First-principles data

CH3CH2C(O)CHCHCHC* + O* -> CH3CH2C(O)CHCCHC* + OH* on Ru (0001); rev-vdW-DF2 (remark: not checked against measurements); ΔE of reaction with adsorbates at infinite separation: 0.47 eV
dried amorphous SiO2, with strained, exposed Si and 1.4 free OH per nm², reaction O-H* + SiMe3(NMe2) → O-SiMe3* + HNMe2 (first ligand exchange), 1.45 nm² cell; RPBE//r2SCAN+rVV10 (remark: r2SCAN+rVV10 missed its lab check on barriers; one patch of a glass that a learned potential made); E_TS relative to separated reactants: 0.76 eV; activation energy of the reverse reaction starting from the adsorbed products: 0.93 eV
interstitial H in amorphous In-Zn oxide (In:Zn = 5:1), mean over sites; HISS + transition-state theory with r2SCAN prefactors (remark: a learned potential made the glass; not checked against measurements; in r2SCAN it would probably ionise first at most sites; a larger cell would probably lower r2SCAN's barrier at some sites); log10 of the hop rate (s⁻¹) for the lowest-barrier H jump between metal atoms, charge state -1, 100 °C: 1.0; log10 of the hop rate (s⁻¹) for the lowest-barrier H jump between metal atoms, charge state -1, 250 °C: 4.5; log10 of the hop rate (s⁻¹) for the lowest-barrier H jump between metal atoms, charge state -1, 400 °C: 6.4
gas-phase reaction ZrBr4 → ZrBr3 + Br; a collision-limit estimate on PBE0-D3(BJ) (remark: not checked against measurements); upper-bound log10 k(p→∞) at 200 °C, with k in s⁻¹: -27.2; upper-bound log10 k(p→∞) at 300 °C, with k in s⁻¹: -19.4; upper-bound log10 k(p→∞) at 400 °C, with k in s⁻¹: -13.9
clean W(110), inhibitor layer of p-toluidine (bound by toluidine → C7H8N* + ½ H2), 1.48 nm² cell, 0.7 molecules per nm²; r2SCAN+rVV10; covered area fraction (van der Waals spheres): 0.31; maximum opening diameter: 7.2 Å; average elevation of the molecules' outermost atoms above the surface: 2.9 Å
rupture of the Si–N linkage upon OH⁻ attack on Si(NH2)F2–NH2 (a molecular model of silicon nitride) in aqueous media, 3 further explicit waters, etchant at 1 mol/L, associative path; DLPNO-CCSD(T)/CBS//B3LYP-D4 plus ωB97M-V/SMD solvation (remark: this method missed its lab check); ΔG of the reactant complex vs. separated reactants (25 °C): 36.4 kJ mol⁻¹; Gibbs free energy difference ΔG at 25 °C of transition state 1 (Si-O formation accompanied by H transfer) with respect to the sum of the isolated reactants: 45.6 kJ mol⁻¹; ΔG of the first intermediate (adduct) vs. separated reactants at 25 °C: -35.6 kJ mol⁻¹; free energy of the hydrogen-transfer transition state TS2 with respect to the isolated reactants at 25 °C: -12.0 kJ mol⁻¹; relative Gibbs energy of the adduct INT2 (25 °C, separated reactants as zero): -21.3 kJ mol⁻¹; free energy of the third transition state (Si-N bond breaking with hydrogen transfer) with respect to the isolated reactants at 25 °C: -14.9 kJ mol⁻¹
amorphous In-Zn oxide (In:Zn = 1:3), O atom (bonded to 3 In; to 4 In without the defect; 2.76 Å from the defect) at an O vacancy holding two H (charge +2; as one H on metal and a hydroxyl; the missing O was bonded to 2 In and 2 Zn; nearest metals Zn at 1.8 Å, Zn at 2.3 Å, In at 2.5 Å, In at 2.6 Å and Zn at 2.8 Å); DFT-r2SCAN (remark: not checked against measurements; a learned potential made the glass; without the cell's charged background, about 0.2 eV higher per unit of positive charge; with the core hole its sign may differ); initial-state O 1s core-level binding energy shift relative to the O average in the defect-free film: 0.18 eV; initial-state O 1s core-level binding energy shift relative to the same atom in the defect-free structure: 0.15 eV
rutile TiO2 with 1 N for O and 1 interstitial H in 16 formula units, lowest arrangement found, stress-free, space group Cm; HSE06 on r2SCAN+rVV10 geometries (remark: not checked against measurements; the rutile cell can't hold a distortion that may lower it); calculated E_gap: 3.47 eV
layered hexagonal (held flat) AlN with Lu on 33.3% of the cation sites, clamped to the wurtzite phase's (0001) plane at 0% biaxial strain, one quasi-random Al32Lu16N48 cell; DFT-PBEsol (remark: not checked against measurements); film energy relative to the wurtzite-type film: 280.0 meV per formula unit
reaction CCHC* → CHC* + C* on Rh(111) precovered with 4.0 CO per nm², 1.01 nm² cell; r2SCAN+rVV10//rev-vdW-DF2 (remark: not checked against measurements; the slab's lower magnetic state isn't used); ΔE of reaction with adsorbates at infinite separation: 0.04 eV
MoO adsorbed on Mo(110) precovered with 7.1 C per nm², 1.12 nm² cell; rev-vdW-DF2 (remark: the surface itself rearranges; the layer rearranges into a higher form than its reference, and a lower one may exist; the layer has a lower arrangement that the search missed; the search may have missed a lower arrangement of the layer; may include a further rebuilding of the surface); shortest bond from adsorbate Mo to surface Mo: 2.62 Å; d_min(O–Mo), adsorbate O to surface Mo: 2.01 Å; Mo–O bond length in the adsorbate: 1.97 Å
(100) germanium with a 2×1 dimer reconstruction and every dimer atom singly H-terminated, etch step (*Ge)GeF3 + HF(g) + H2O(g) → *GeH + GeF4(g) + H2O(g) (HF breaking the last Ge-Ge back bond, with H2O as the proton's relay; once the site has reacted with 2 HF), 1.28 nm² cell; rev-vdW-DF2//r2SCAN+rVV10 (remark: r2SCAN+rVV10 missed its lab check on barriers); energy barrier from the adsorbed reactants to the transition state: 2.14 eV; TS energy relative to isolated reactants: 1.15 eV
the aqueous cleavage of the Al-O bond of AlF2(H2O)-OAl(OH)2(H2O) (a cluster model of Al2O3) by H2O2 (keeping its O-O bond), 3 further explicit waters, etchant at 1 mol/L, a path on which the metal first binds the new group; r2SCAN-D4/SMD//B3LYP-D4 (remark: this method missed its lab check; the change with temperature is unreliable; the metal has fewer neighbors than in many solids, so may react far more easily than its film; the metal may hold too few waters; ωB97M-V's barriers on metals are below measured ones; forms with a further bridge, which can be much lower, were left out); log10 of the per-bond transition state theory rate in s⁻¹ at 80 °C in 1 M etchant: 5.5
gas-phase ion-pair formation e⁻ + CoCl2(NHMe2) → CoCl(NHMe2)⁺ + Cl⁻ + e⁻; PBE0-D3(BJ)//ωB97X-D3(BJ) (remark: not checked against measurements); thermodynamic threshold (T = 0 K): 7.27 eV
H-terminated Si0.5Ge0.5(100)-(2×1) (one H per dimer atom), S atom (in ClOS; bonded to O and Cl) of reacted SOCl2 (split into ClOS (on Si) and Cl (on Ge)), coverage 0.82 per nm²; r2SCAN ΔSCF on r2SCAN+rVV10 geometries (remark: its lab check passed, but had no case like this; one random arrangement of the alloy; other products may be lower; less sure, as electrons probably drifted into a level that the hole pulls down); binding energy E_b of the sulfur 2p3/2 level with respect to the vacuum level of the surface without adsorbates (calibrated to one measured line): 169.21 eV
one Ag atom adsorbed on 4% biaxially tensile-strained free-standing pristine graphene; HSE06+rVV10 on r2SCAN+rVV10 geometries (remark: the same calculation in r2SCAN+rVV10 missed its lab check); depth of the deepest binding site below the free-atom energy (positive if bound): 0.18 eV; energy at the penetration transition state, referenced to the free atom: 10.11 eV
gas-phase dissociation Ti(MeCp)Br3 → TiBr3 + MeCp; B2GP-PLYP-D3(BJ)//ωB97X-D3(BJ) (remark: not checked against measurements); bond dissociation energy at 0 K: 3.71 eV
clean surface of InGaZnO4 in the amorphous phase, C atom (bonded to 3 H and C; C-C 1.53 Å; 0.6 Å above the adsorbate-free surface's top heavy atom) of intact adsorbed GaEt3, coverage 0.86 per nm²; PBEsol ΔSCF on r2SCAN+rVV10 geometries (remark: its lab check passed, but had no case like this; one small patch, and a learned potential made the glass; partly dissociated, with a bond stretched by over 18%; at best metastable, as a reacted form is lower); binding energy E_b of the carbon 1s level with respect to the vacuum level of the surface without adsorbates (calibrated to one measured line): 289.92 eV
gas-phase dissociation InMe(nBu) → In(nBu) + CH3; PBE0-D3(BJ)//ωB97X-D3(BJ) (remark: not checked against measurements); bond dissociation energy at 0 K: 1.16 eV
polar orthorhombic (Pca21) Hf0.5Zr0.5O2 with Ce on 6.25% of the cation sites, (111) film at 0% biaxial strain, one quasi-random Hf15Zr15Ce2O64 cell, uniform polarization reversal with the polar and spacer layers swapping roles; DFT-r2SCAN (remark: the same calculation in r2SCAN+rVV10 missed its lab check; real films switch at far lower fields); intrinsic coercive field for forward switching, from the steepest slope of the energy path: 12.2 MV/cm; intrinsic coercive field for backward switching, from the steepest slope of the energy path: 11.4 MV/cm
amorphous Ga2O3, O atom (bonded to 3 Ga; 3.17 Å from the defect) at an O vacancy (charge +2; the missing O was bonded to 3 Ga; nearest metals Ga at 1.7 Å, Ga at 2.0 Å, Ga at 2.0 Å, Ga at 3.0 Å and Ga at 3.5 Å); DFT-r2SCAN (remark: such values missed their lab check; a learned potential made the glass; includes a lasting rearrangement of the glass); ¹⁷O NMR quadrupolar coupling parameter C_Q: 4.89 MHz; electric field gradient asymmetry parameter: 0.70
single Ag adatom on Ag(111) under 1.5% biaxial compressive strain; RPBE (remark: not checked against measurements); E_d (hopping, easiest direction): 0.047 eV
Ga-site-doped InGaZnO4 (R3m, Nb/(Nb + Ga) = 6.25 at.%, N_Nb = 7.7×10²⁰ cm⁻³), crystal with Ga and Zn in separate layers, periodic array of neutral dopants, at the undoped r2SCAN lattice, site symmetry m, no spin-orbit coupling; LAK on r2SCAN geometries (remark: the same calculation in HSE06 missed its lab check; another form is close in energy, and other methods may prefer it); calculated bandgap shift upon doping, measured between the host-like band edges: 0.067 eV
clean Si(001)-(2×1) apart from the reaction site, reaction OH* → O* + H* (decomposition of an adsorbed fragment; the group's H moves to a surface Si atom that is two bonds from its site, and its O atom bonds to a surface Si atom that is bonded to its site) at the two atoms of one dimer (Si-OH and Si-H), 2.36 nm² cell; transition-state theory on HSE06-D3(BJ)//r2SCAN+rVV10 (remark: r2SCAN+rVV10 missed its lab check on barriers; a spin crossing wasn't calculated; its electronic state is in doubt); log10 of the rate constant in s⁻¹ from the start of the path at 400 °C: -0.8; log10 of the rate constant in s⁻¹ from the start of the path at 600 °C: 2.2; log10 of the rate constant in s⁻¹ from the start of the path at 800 °C: 4.2; log10 of the rate constant in s⁻¹ from the start of the path at 1000 °C: 5.5
vapor-phase TiCl3(O2CH) splitting into neutral TiCl3 and O2CH fragments; B2GP-PLYP-D3(BJ)//ωB97X-D3(BJ) (remark: not checked against measurements); bond dissociation energy at 0 K: 4.30 eV
regular Si-Si bond with added H and Cl near the interface of SiO2 on Si(001) (model 2), 1.9 Å into the Si from interface 1; HISS (remark: one site in one model; not checked against measurements); passivation reaction energy (negative if exothermic) exchanging atoms with H2 molecules and Cl2 molecules (Fermi level at mid-gap of Si): -1.23 eV; passivation reaction energy (negative if exothermic) from HCl (Fermi level at mid-gap of Si): -0.21 eV
the reaction CH3CHCH2* → CH3CHCH* + H* on Si-terminated CoSi2(111); harmonic transition-state theory on RPBE//rev-vdW-DF2 (remark: the saddle has no imaginary mode on a rigid slab; the reactant is unbound in this method, so this means little); log10 k_fwd (s⁻¹) at 200 °C: 5.9; log10 k_fwd (s⁻¹) at 300 °C: 7.0; log10 k_fwd (s⁻¹) at 400 °C: 7.8
interstitial N at the C54-TiSi2(001)/Ti-terminated TiN(111) coincidence interface, one solute atom per 1.38 nm², matched at 7:19 surface cells, rotated by 4.2°, TiN strained by -3.1% and -3.6%, with a the shortest axis and c the longest; DFT-r2SCAN (remark: this method missed its lab check; an idealized interface, with no sites tried inside the TiN; may not be fully relaxed; the host has moments that may be an artifact; the interface was relaxed in a higher electronic state; the conductor would break within itself first); change in ideal work of separation per segregant atom, Rice-Wang thermodynamic model, segregant on the TiSi2 fracture surface (negative if embrittling): -0.09 eV; change in work of separation per unit area, solute on the TiSi2 fracture surface: -0.01 J/m2
gas-phase dissociation Ph⁻ → C6H4 (SMILES c1ccccc#1) + H⁻, parent molecule: phenyl radical; ωB97M-V//ωB97X-D3(BJ) (remark: not checked against measurements); dissociation energy at 0 K: 3.99 eV
bare Pt(111), reaction MoO2Cl2 → MoO2Cl* + Cl* at a full inhibitor layer of butanethiol (bound by BuSH → C4H9S* + ½ H2; 5.4 per nm²), 1.67 nm² cell, gas at 10 Pa; transition-state theory on rev-vdW-DF2//r2SCAN+rVV10 (remark: not checked against measurements; from a constrained structure, not a true saddle; the product can fall back, so it assumes a further step that takes 1 s; the top may be a constrained point on the way into the layer; with estimated vibrations); base-10 logarithm of the per-site net rate in s⁻¹ at 250 °C, assuming no competing reactions: -23.5; base-10 logarithm of the per-site net rate in s⁻¹ at 400 °C, assuming no competing reactions: -21.1; base-10 logarithm of the per-site net rate in s⁻¹ at 550 °C, assuming no competing reactions: -19.6
C-substituted InP (F-43m, 1.56% C occupancy on the P site, 3.1×10²⁰ cm⁻³), periodic array of neutral dopants, at the undoped r2SCAN+rVV10 lattice, no spin-orbit coupling; TASK on r2SCAN geometries (remark: the same calculation in HSE06 missed its lab check); calculated bandgap shift upon doping, measured between the host-like band edges: -0.083 eV
zinc-blende GaAs (F-43m, No. 216), Ge(Ga); DFT-HSE06 (remark: this method missed its lab check); upper limit of the stable charge-state range: 1 e; lowest thermodynamically stable charge state: 0.00 e